First-principles data

[DFT-r2SCAN] gallium(II) sulfide (R3m), isolated sheet, 2-layer: conduction band minimum below the vacuum level = 3.85 eV
[HSE06@PBE] MgPb3O4 (I4mm), isolated sheet, 2-layer (remark: doubtful): conduction band minimum below the vacuum level = 1.67 eV
[revPBE+D3] BiSbSeTe2 (R3m), isolated sheet, 1-layer-thick film (remark: doubtful): conduction band minimum below the vacuum level = 4.32 eV
[PBE0@PBE] HfSSe (P3m1), sheet, 4 layers: conduction band minimum below the vacuum level = 4.44 eV
[PW91] In2NP(11-20) surface (P3m1), 9.7 Å slab: conduction band minimum below the vacuum level = 4.69 eV
[DFT-PBEsol] TiO2 (P3221), (10-11) surface, 3.9 Å film: conduction band minimum below the vacuum level = 4.80 eV [observed: TiO2 (rutile, P42/mnm): electron affinity = 3.9 eV (approximate)]
[DFT-PBEsol] InGaAsBi(11-20) surface (R3m), 6.6 Å slab: conduction band minimum below the vacuum level = 4.43 eV
[DFT-PBEsol] indium nitride, (11-20) surface slab, thickness of about 7 Å, with substitution of the outermost In by Sc: conduction band minimum below the vacuum level = 2.50 eV
[DFT-PBE] zinc metatitanate(010) surface (Pna21), 10.2 Å slab: conduction band minimum below the vacuum level = 4.06 eV
[rSCAN] Sr3P4(010) surface (Fdd2), 12.9 Å slab: conduction band minimum below the vacuum level = 2.28 eV
[DFT-PBE] ordered Si1.5Ge0.5C(110) surface (C2221), 4.6 Å slab: conduction band minimum below the vacuum level = 4.18 eV
[HSEsol] Sc4InN5 (C2/m), (100) surface, 18.4 Å film: conduction band minimum below the vacuum level = 3.19 eV
[PBE0@PBE] CsCl-type rubidium bromide(110) surface, 17.3 Å slab: conduction band minimum below the vacuum level = 0.88 eV
[vdW-DF-cx] Al3PAs2(11-20) surface (P3m1), 4.0 Å slab: conduction band minimum below the vacuum level = 3.59 eV
[DFT-PBE] zinc blende indium antimonide(110) surface (F-43m), 9.1 Å slab: conduction band minimum below the vacuum level = 3.72 eV [observed: electron affinity = 4.59 eV (single crystal, (110) face, photoelectric threshold minus gap)]
[HSE06@PBE] rock salt lead sulfide(001) surface, 17.5 Å slab: conduction band minimum below the vacuum level = 3.26 eV [observed: PbS (Fm-3m): electron affinity = 4.6 eV (300 K)]